Calculated properties

r2SCAN run on monoclinic HfO2 (P21/c), Mo on Hf's site, in its lowest form at each charge (remark: the supercell may bias an open shell's anisotropy; not checked against measurements) finished: slope of the formation energy with tensile biaxial strain in the (001) plane (charge +1, Fermi level at the valence band top) = 108 meV/%, slope of the formation energy with tensile strain under uniaxial stress along [100] (charge +1, Fermi level at the valence band top) = 64 meV/%
HSE06 run on α-quartz silica (P3₂21), Re dopant on a Si site (Re_Si), most stable geometry for each charge state (remark: the supercell may bias an open shell's anisotropy; not checked against measurements) finished: slope of the formation energy with tensile biaxial strain in the (001) plane (charge +1, Fermi level at the valence band top) = -12 meV/%, slope of the formation energy with tensile strain under uniaxial stress along [100] (charge +1, Fermi level at the valence band top, minimum over orientations) = -14 meV/%, slope of the formation energy with tensile strain under uniaxial stress along [100] (charge +1, Fermi level at the valence band top, maximum over orientations) = 9 meV/%
DD-r2SCAN run on magnesium oxide (MgO), complex formed by a B dopant on a Mg site and an O vacancy (B_Mg–V_O), most stable geometry for each charge state (remark: the supercell may bias an open shell's anisotropy; not checked against measurements) finished: slope of the formation energy with tensile biaxial strain in the (001) plane (charge +2, Fermi level at the valence band top, minimum over orientations) = -116 meV/%, slope of the formation energy with tensile biaxial strain in the (001) plane (charge +2, Fermi level at the valence band top, maximum over orientations) = -66 meV/%, slope of the formation energy with tensile strain under uniaxial stress along [110] (charge +2, Fermi level at the valence band top, minimum over orientations) = -77 meV/%, slope of the formation energy with tensile strain under uniaxial stress along [110] (charge +2, Fermi level at the valence band top, maximum over orientations) = -9 meV/%
HSE06 run on IGZO (InGaZnO₄) (P2/m), complex formed by a Li dopant on a Zn site and a Zn antisite on the Ga site (Li_Zn–Zn_Ga), no cation disorder, lowest-energy defect geometry at each charge (remark: the supercell may bias an open shell's anisotropy; not checked against measurements) finished: slope of the formation energy with tensile biaxial strain in the (001) plane (charge -1, Fermi level at the valence band top) = -40 meV/%, slope of the formation energy with tensile strain under uniaxial stress along [100] (charge -1, Fermi level at the valence band top) = -6 meV/%